Simulation summary

Formula  System  Method  Remark  ⁶⁷Zn quadrupolar coupling constant C_Q [MHz]
amorphous indium gallium zinc oxide with an atomic ratio of In:Ga:Zn = 5:1:3  Zn atom (bonded to 4 O; to 5 O without the defect; 2.74 Å from the defect) at an O vacancy holding one H (charge -1; as H on metal; the missing O was bonded to 2 In, 1 Ga and 1 Zn; nearest metals In at 1.8 Å, In at 1.9 Å, In at 2.7 Å, In at 3.3 Å and Ga at 3.6 Å)  LAK on r2SCAN geometries  such values missed their lab check; a learned potential made the glass; it may ionize in a larger cell; metals trap two of the electrons, and in HSE06 such forms are almost never as stable as charge +1; the sign means little, as η is near 1  -20.3